Computed values

r2SCAN gives BaYCu2O5 (space group P4/mmm) a mass of O2 liberated in step 1 per unit mass of starting material of 1.7 %.
r2SCAN gives Ba2AgTeO6 (space group I4/m) a net magnetic moment μ of 0.00 μB/atom.
r2SCAN gives SrMn4Bi5 (space group P6_3/mmc) a cell volume per atom of 26.9 A^3/atom.
r2SCAN+U+rVV10 predicts that RbVO2 (space group I-42d) has a cell volume per atom of 16.6 A^3/atom.
r2SCAN+rVV10 gives PtTe (space group R-3m) a formation energy from the elements of -0.21 eV/atom.
r2SCAN predicts that BaMnAsF (space group P4/nmm) has a cell volume per atom of 21.9 A^3/atom.
r2SCAN predicts that titanium nitride (space group P6_3/mmc) has a density ρ of 5.23 g/cm^3, an energy of cohesion of 6.45 eV/atom and a DOS at E_F of 0.369 per eV per atom. In experiments on TiN (Fm-3m), the density is 5.43 g/cm³ (theoretical density). In experiments on TiN (NaCl type, Fm-3m), the cohesive energy is 6.6 eV per atom.
r2SCAN predicts that Cs2LuAlO4 (space group I-4) has a cell volume per atom of 19.8 A^3/atom.
PBE gives Zr5CuAs3 (space group P6_3/mcm) a cell volume per atom of 18.4 A^3/atom.
HSE06 gives CsLaS2 (space group R3m) a calculated band gap E_g of 3.42 eV.
r2SCAN gives Fe4Co2IrPd (space group P4/mmm) a net magnetic moment μ of 2.21 μB/atom.
PBE predicts that TiVCSe (space group Pnma) has a formation energy from the elements of -0.82 eV/atom.